Σ3 [1-10] (441)/(225) asymmetric tilt boundary in fcc iridium; PBEsol+SOC + Landauer transport (remark: the same calculation in r2SCAN missed its lab check; may not be converged); specific resistance (resistance × area) 0.318 fΩ m²; R̄ (incident from (441) grain) 37.6 %; R̄ (incident from (225) grain) 38.2 %; G/A (Landauer) 1.193 ×10¹⁵ S/m²
Σ61 (954)[-111] symmetric tilt grain boundary in fcc Rh; r²SCAN + Landauer transport (remark: this method missed its lab check; may not be converged); specific resistance (resistance × area) 0.398 fΩ m²; mean reflection coefficient for electrons 47.9 %; G/A (Landauer) 1.203 ×10¹⁵ S/m²
junction of two fcc Cu(001) electrodes with 7 C atoms per nm² between them, sequence from the lowest layer up, close-packed atomic rows parallel to each other; LAK + Landauer transport (remark: the same calculation in r2SCAN missed its lab check on sharp joins of pure metals; an idealized interface); specific resistance (resistance × area) 0.506 fΩ m²; mean reflection coefficient for electrons 35.9 %; G/A (Landauer) 0.7102 ×10¹⁵ S/m²
the Σ3 (774)/(558)[1-10] asymmetric tilt grain boundary in bcc W; r²SCAN + Landauer transport (remark: this method missed its lab check; may not be converged); specific resistance (resistance × area) 1.49 fΩ m²; mean reflection coefficient for electrons 55.6 %; G/A (Landauer) 0.3717 ×10¹⁵ S/m²
Mo-Mo contact between bcc (110) faces with interfacial B at 3.6 at/nm², sequence from the lowest layer up, close-packed atomic rows parallel to each other; PBEsol + Landauer transport (remark: the same calculation in r2SCAN missed its lab check on sharp joins of pure metals; an idealized interface); specific resistance (resistance × area) 0.269 fΩ m²; mean reflection coefficient for electrons 24.3 %; G/A (Landauer) 0.9034 ×10¹⁵ S/m²
[010]-tilt symmetric (109) grain boundary in WSi2 (C11b structure); r²SCAN + Landauer transport (remark: this method missed its lab check on pure metals' clean boundaries; sensitive to the cell, as the crystal has few channels; may not be converged); specific resistance (resistance × area) 6.40 fΩ m²; mean reflection coefficient for electrons 48.4 %; G/A (Landauer) 0.07559 ×10¹⁵ S/m²
Si-terminated fluorite CoSi2(111)/B/Si-terminated fluorite CoSi2(111) junction with 8.2 B atoms/nm², bottom to top, close-packed rows parallel, leads twinned; r²SCAN + Landauer transport (remark: this method missed its lab check on sharp joins of pure metals; an idealized interface); specific resistance (resistance × area) 1.33 fΩ m²; mean reflection coefficient for electrons 52.4 %; G/A (Landauer) 0.3943 ×10¹⁵ S/m²
asymmetric 24.2° tilt grain boundary about [0001], (8 -9 1 0)/(2 -1 -1 0) in hcp Ru; LAK + Landauer transport (remark: the same calculation in r2SCAN missed its lab check); specific resistance (resistance × area) 0.759 fΩ m²; R̄ (incident from (8 -9 1 0) grain) 51.2 %; R̄ (incident from (2 -1 -1 0) grain) 53.7 %; G/A (Landauer) 0.6912 ×10¹⁵ S/m²
asymmetric 51.7° grain boundary (6 -8 5)/(2 0 -1) (Σ25) in CsCl-type RuAl; PBEsol + Landauer transport (remark: the same calculation in r2SCAN missed its lab check on pure metals' clean boundaries; a form of nearly equal energy has another resistance); specific resistance (resistance × area) 1.36 fΩ m²; R̄ (incident from (6 -8 5) grain) 65.4 %; R̄ (incident from (2 0 -1) grain) 64.4 %; G/A (Landauer) 0.4774 ×10¹⁵ S/m²
IrAl (CsCl prototype) with Ir-for-Al substitution at the asymmetric (3 -4 0)/(2 -11 10) CSL boundary (Σ75, 52.2°), lowest-energy of the configurations sampled, 1.49 antisite atoms nm⁻²; PBEsol+SOC + Landauer transport (remark: the same calculation in r2SCAN missed its lab check on pure metals' clean boundaries; a lower structure may exist; may not be converged); specific resistance (resistance × area) 8.83 fΩ m²; R̄ (incident from (3 -4 0) grain) 72.9 %; R̄ (incident from (2 -11 10) grain) 73.2 %; G/A (Landauer) 0.08268 ×10¹⁵ S/m²